Within DFT-r2SCAN, TiPtS$_2$Se$_2$ (#12) (constrained to the SnPtS$_2$Se$_2$ lattice) is found to have a calculated electronic band gap of 0.20 eV.

Within DFT-PBEsol, the rubidium potassium oxide RbKO$_2$ (#15) (uniaxial strain ∥ [001]: +0.75%) is found to have a calculated lowest direct bandgap of 2.341 eV.

Within DFT-PBEsol, AgIn$_3$Sb$_2$Te$_2$ (#115) is found to have a calculated electronic band gap of 0.00 eV.

the Mg-Ni-Au compound Mg$_2$NiAu (#225) (constrained to the Mg$_2$NiCu lattice) was studied in DFT-PBEsol, where its N(E) within ~0.2 eV of E$_F$ equals 0.393 states/eV per atom, its Fermi velocity averaged over the Fermi surface equals 8.563 10⁵ m/s and its largest single-site spin moment (m$_{max}$) equals 0.000 Bohr magnetons.

Within DFT-r2SCAN, VZn2Ga (P4/mmm) is found to have a lowest zone-center optical phonon frequency (negative if imaginary) of 159.6 cm⁻¹, a basal-plane resistivity due to electron-phonon scattering at 300 K of 8.376 micro-ohm cm, a 300 K lattice-scattering resistivity along c of 8.996 micro-ohm cm, an electron-phonon mass enhancement parameter λ of 0.109 and an electron mean free path at 300 K of 20.65 nm.

Rb$_2$KPdCl$_5$F (#8) was studied in PET-MAD-S 1.6 (machine-learned potential), where its E$_f$ equals -1.75 eV/atom.

Within DFT-r2SCAN, the Ti-Ta-W compound TiTa$_2$W$_3$ (#164) is found to have a basal-plane resistivity due to electron-phonon scattering at 300 K of 17.14 micro-ohm cm, a 300 K lattice-scattering resistivity along c of 23.09 micro-ohm cm, an electron-phonon mass enhancement parameter λ of 0.634 and an electron mean free path at 300 K of 4.565 nm.

the V-Pt-In compound V$_6$PtIn (#200) was studied in MACE-MPA-0 (machine-learned potential), where its cell volume per atom equals 14.6 Å^3/atom.

the Sc-La-Ru-Sn compound ScLaRu$_2$Sn$_2$ (#99) was studied in MACE-MPA-0 (machine-learned potential), where its bulk modulus K equals 60 GPa.

Within PBE0-1/3, Ag2HgSnS4 (I-42m) is found to have a cell volume per atom of 24.7 Å^3/atom.

Within DFT-PBEsol, Sr6ZrO8 (Fm-3m) (remark: doubtful) is found to have a m$_h$* (harmonic average over directions) of 1.271 mₑ.

HgZn3Te4 (Amm2) was studied in DFT-PBEsol (remark: without LO-TO splitting), where its ω$_{max}$(Γ) equals 179 cm⁻¹.

Within DFT-r2SCAN, the hafnium selenide HfSe (#109) is found to have a D$_{calc}$ of 11.04 g/cm^3, a mean distance to the closest neighbouring atom of 2.710 angstrom, a lattice parameter a of 3.550 angstrom, a length of lattice vector c of 12.29 angstrom and an average of the 6 shortest interatomic distances from the Se site of 2.711 angstrom.

Within DFT-r2SCAN, the lanthanum lutetium niobium oxide LaLuNb$_2$O$_8$ (#8) (under biaxial strain of -1% in the (001) plane) is found to have a lattice parameter a of 14.78 angstrom, a lattice constant b of 3.852 angstrom, a length of lattice vector c of 5.569 angstrom, a D$_{calc}$ of 6.578 g/cm^3, a mean distance to the closest neighbouring atom of 1.989 angstrom and a d$_{min}$(O–first shell) of 1.819 angstrom.

Mg$_2$HgCd$_3$S$_3$Te$_3$ (#157) was studied in r2SCANh, where its cell volume per atom equals 29.3 Å^3/atom.

Within r2SCAN0, the indium gallium phosphide InGa$_3$P$_4$ (#156) (under biaxial strain of -2.4% in the (10$\bar{1}$0) plane) is found to have a calculated electronic band gap of 2.33 eV.

the platinum aluminum silicide PtAl$_4$Si (#166) was studied in PET-OMAD-S (machine-learned potential), where its cell volume per atom equals 17.3 Å^3/atom.

Within DFT-HSE06, the Mg-Ti-Ru-Ir compound MgTiRuIr (#216) (under biaxial strain of +2% in the (111) plane) is found to have a lowest zone-center optical phonon frequency (negative if imaginary) of 165.2 cm⁻¹.

the Ti-Ta-W compound TiTaW$_4$ (#65) was studied in EAM (force field) (remark: without LO-TO splitting), where its ω$_{max}$(Γ) equals 273 cm⁻¹.

Pd2Te (P63/mmc) was studied in DFT-PBEsol (remark: without LO-TO splitting), where its ω$_{max}$(Γ) equals 188 cm⁻¹.

WCu (P63/mmc) (on the lattice of NbCu) was studied in TM, where its N(E) within ~0.2 eV of E$_F$ equals 1.345 states/eV per atom and its Fermi velocity averaged over the Fermi surface equals 2.493 10⁵ m/s.

BaSrSe2O8 (R-3) was studied in MS-PBEl, where its cell volume per atom equals 16.9 Å^3/atom.

BaSr8As6 (R-3) was studied in DFT-PBEsol, where its E$_f$ equals -1.10 eV/atom.

Within DFT (LDA), CsK3Au2Bi2 (Pm) is found to have an effective mass of electrons of 0.25 mₑ.

Within r2SCAN+D3(BJ), POFCl$_2$ (#14) (under an applied pressure of 2 GPa) is found to have a lattice parameter a of 8.796 angstrom, a lattice constant b of 5.421 angstrom, a length of lattice vector c of 8.606 angstrom, a D$_{calc}$ of 2.460 g/cm^3, a mean distance to the closest neighbouring atom of 1.678 angstrom and a d$_{min}$(P–first shell) of 1.455 angstrom.

Within DFT-PBEsol, In2AlP2As (P3m1) (+1% biaxial strain in the (0001) plane) is found to have a ΔE vs. the undeformed cell of 2.160 meV per atom and an average in-plane stress (tensile positive) of 1.400 GPa.

the Zr-Au-Cu compound Zr$_2$AuCu (#25) was studied in DFT-PBEsol (remark: without LO-TO splitting), where its ω$_{max}$(Γ) equals 206 cm⁻¹.

the lutetium silver carbide Lu$_2$AgC (#166) was studied in mBEEF, where its N(E) within ~0.2 eV of E$_F$ equals 0.735 states/eV per atom and its Fermi velocity averaged over the Fermi surface equals 3.747 10⁵ m/s.

Within DFT-r2SCAN, YCoP2 (I-4m2) is found to have a N(E) within ~0.2 eV of E$_F$ of 0.678 states/eV per atom and a Fermi velocity averaged over the Fermi surface of 3.465 10⁵ m/s.

InGa3P3Bi (R3m) was studied in DFT-r2SCAN, where its E$_f$ equals -0.26 eV/atom.

Within DFT-r2SCAN, lithium niobite (LiNbO$_2$) (uniaxial strain ∥ [11$\bar{2}$0]: -3%) is found to have a lowest zone-center optical phonon frequency (negative if imaginary) of 70.63 cm⁻¹, an average high-frequency dielectric constant of 8.181 and an isotropically averaged refractive index n(λ → ∞) of 2.860.

the V-Ni-Ga compound V$_4$NiGa (#65) (constrained to the V$_4$AuGa lattice) was studied in DFT-PBEsol, where its N(E) within ~0.2 eV of E$_F$ equals 1.638 states/eV per atom, its direction-averaged Drude plasma frequency equals 3.060 eV and its mean ρ$_0$ × λ over crystal directions equals 10.23 10⁻¹⁶ Ω m².